Simulation summary

Within r2SCAN on HSE06 geometries, a defect pair of the Ga vacancy and a F atom occupying an O lattice site in β-Ga$_2$O$_3$ (charge 0, spin 1, on the Ga site with 4 O at a mean 1.84 Å and the O site with 3 Ga at a mean 1.91 Å, about C1 symmetry, nucleus: F with 2 Ga at 1.95 to 1.97 Å, part of the defect, 7.39 Å from the atom with the most spin) (remark: in a test radical the isotropic part was over 25% off the all-electron value) is found to have an isotropic ¹⁹F hyperfine coupling a of -0.04 MHz and an axial ¹⁹F hyperfine coupling b (A∥ = a + 2b) of 1.26 MHz.